Crystal; Theory; Remark; log₁₀ of the desorption rate coefficient in s⁻¹ at 200 °C; log₁₀ of the desorption rate coefficient in s⁻¹ at 300 °C; log₁₀ of the desorption rate coefficient in s⁻¹ at 400 °C
HCHO adsorbed on N/Ti-terminated TiN(100); detailed balance with unit sticking on RPBE//rev-vdW-DF2; the same calculation in rev-vdW-DF2 missed its lab check on binding energies; 10.4; 11.5; 12.3
AlF3 adsorbed on Mo(111); detailed balance with unit sticking on r²SCAN+rVV10//rev-vdW-DF2; the same calculation in rev-vdW-DF2 missed its lab check on binding energies; -23.0; -16.0; -11.2